Computed values

With r2SCAN, we obtain for Ti3Ir2Au2 in I4/mmm (remark: the magnetic order is undecided) a maximum local moment m_max of 0.59 Bohr magnetons, a magnetisation μ0M of 0.15 T, an unsigned degree of spin polarisation at EF of 14 % and an energy advantage of parallel spin alignment over the best alternative arrangement of 4 meV per magnetic atom. With r2SCAN, we obtain for MnFe6Co4Al in Pmma a maximum local moment m_max of 3.36 Bohr magnetons, a magnetisation μ0M of 0.00 T, an unsigned degree of spin polarisation at EF of 0.00 % and an energy advantage of parallel spin alignment over the best alternative arrangement of -11 meV per magnetic atom. Calculations on Bi23CmSe30S6 in Cm with r²SCAN+rVV10 (remark: the magnetic order is undecided) yield a maximum local moment m_max of 6.73 Bohr magnetons, a magnetisation μ0M of 0.05 T and an energy advantage of parallel spin alignment over the best alternative arrangement of 0.0 meV per magnetic atom. Calculations on Ca3Y7Ge6 in P312 with r2SCAN yield a maximum local moment m_max of 0.04 Bohr magnetons, a magnetisation μ0M of 0.02 T and an unsigned degree of spin polarisation at EF of 45 %. Calculations on NaBa8Sr6Gd(O2)16 in P1 with r2SCAN (remark: the magnetic order is undecided) yield a maximum local moment m_max of 6.86 Bohr magnetons, a magnetisation μ0M of 0.11 T and an energy advantage of parallel spin alignment over the best alternative arrangement of 0.0 meV per magnetic atom. Calculations on Gd4Lu2Al9SiO23N in C2 with r2SCAN (remark: the magnetic order is undecided) yield a maximum local moment m_max of 6.87 Bohr magnetons, a magnetisation μ0M of 0.00 T and an energy advantage of parallel spin alignment over the best alternative arrangement of -1 meV per magnetic atom. With r²SCAN0, we obtain for Er8MnAl7O24 in P-1 (remark: 4f moments left out; the magnetic order is undecided) a maximum local moment m_max of 3.32 Bohr magnetons, a magnetisation μ0M of 0.12 T and an energy advantage of parallel spin alignment over the best alternative arrangement of 0.0 meV per magnetic atom. With r2SCAN, we obtain for AuBe5-type ZrNi5 in F-43m a maximum local moment m_max of 0.70 Bohr magnetons, a magnetisation μ0M of 0.25 T, an unsigned degree of spin polarisation at EF of 61 % and an energy advantage of parallel spin alignment over the best alternative arrangement of 66 meV per magnetic atom. With r2SCAN, we obtain for ZrTcN3 in Cmcm a maximum local moment m_max of 0.70 Bohr magnetons, a magnetisation μ0M of 0.00 T, an unsigned degree of spin polarisation at EF of 0.00 % and an energy advantage of parallel spin alignment over the best alternative arrangement of -40 meV per magnetic atom. Calculations on Ni13Pd4PtIn6N4 in Pmm2 with r2SCAN (remark: the magnetic order is undecided) yield a maximum local moment m_max of 0.74 Bohr magnetons, a magnetisation μ0M of 0.03 T, an unsigned degree of spin polarisation at EF of 7 % and an energy advantage of parallel spin alignment over the best alternative arrangement of 0.0 meV per magnetic atom. Calculations on Ti8Co15Si8 in F-43m with r2SCAN yield a maximum local moment m_max of 1.21 Bohr magnetons, a magnetisation μ0M of 0.41 T, an unsigned degree of spin polarisation at EF of 100 % and an energy advantage of parallel spin alignment over the best alternative arrangement of 63 meV per magnetic atom. Calculations on Fe2VAl in F-43m with r2SCAN yield a maximum local moment m_max of 2.68 Bohr magnetons, a magnetisation μ0M of 0.72 T and an unsigned degree of spin polarisation at EF of 40 %.